DFT results

Formula; Space group; Case; Method; Remark; Result
tetragonal CuGa4Al; I4/mcm; Ge substituting for Al (GeAl), substituted fraction x = 1/4; BEEF-vdW; -; electronic density of states near the Fermi level (within about 0.4 eV) 0.333 states/eV per atom
Fe7Pt3Ni2; P2/m; Co substituting for Fe (site 4 of 5), 1 in 14; DFT (r2SCAN); -; "electronic density of states near the Fermi level (within about 0.4 eV) 0.645 states/eV per atom; electron spin polarization in an energy window around EF -57.41 %; total spin moment per cell 45.76 μ_B; highest spin magnetic moment among all atomic sites 3.056 μ_B"
Ta3Cr5N4; P4mm; -; r²SCAN+SOC; doubtful; "electronic density of states near the Fermi level (within about 0.4 eV) 0.415 states/eV per atom; highest spin magnetic moment among all atomic sites 3.148 μ_B; maximum on-site orbital magnetic moment (absolute value) 0.026 μ_B"
monoclinic NbW2S5Te; Cm; As substituting for S (AsS) (site 2 of 5), dopant: As, 6.67%; rVV10; -; electronic density of states near the Fermi level (within about 0.4 eV) 0.494 states/eV per atom
monoclinic V3Mo5N8; P2/m; neutral vanadium-on-Mo antisite (site 1 of 4), supercell of 32 atoms; DFT-PBEsol; -; electronic density of states near the Fermi level (within about 0.4 eV) 0.363 states/eV per atom
trigonal MoSi5C6; P3m1; Ga substituting for Si (GaSi) (site 4 of 5), substituted fraction x = 1/20; DFT-PBEsol; -; electronic density of states near the Fermi level (within about 0.4 eV) 0.210 states/eV per atom
cubic MoFe4Pt; F-43m; -; DFT (r2SCAN); doubtful; "electronic density of states near the Fermi level (within about 0.4 eV) 0.666 states/eV per atom; electron spin polarization in an energy window around EF -26.64 %; highest spin magnetic moment among all atomic sites 2.610 μ_B"
trigonal Y3SeS2; P-3m1; Hf substituting for Y (HfY) (next to 6 S), substituted fraction x = 1/12; OFR2; -; electronic density of states near the Fermi level (within about 0.4 eV) 0.500 states/eV per atom
trigonal ordered Hf0.5Ti0.5Te2; P-3m1; neutral Te-site vacancy (VTe) (site 1 of 4), supercell of 36 atoms; r²SCAN+D3(BJ); -; electronic density of states near the Fermi level (within about 0.4 eV) 0.464 states/eV per atom
tetragonal VCr2Mn3; P4/mmm; Co substituting for Cr (Co_Cr), substituted fraction x = 1/8; DFT-PBEsol; -; "electronic density of states near the Fermi level (within about 0.4 eV) 1.202 states/eV per atom; electron spin polarization in an energy window around EF -6.62 %; total spin moment per cell 2.266 μ_B; highest spin magnetic moment among all atomic sites 1.517 μ_B"
hexagonal TiRh3; P63/mmc; Au substituting for Rh (AuRh), substituted fraction x = 1/18; r²SCAN+rVV10; -; electronic density of states near the Fermi level (within about 0.4 eV) 0.802 states/eV per atom
tetragonal ZrNi2Si2; I4/mmm; Au substituting for Ni (AuNi), substituted fraction x = 1/10; r²SCAN+rVV10; -; electronic density of states near the Fermi level (within about 0.4 eV) 0.535 states/eV per atom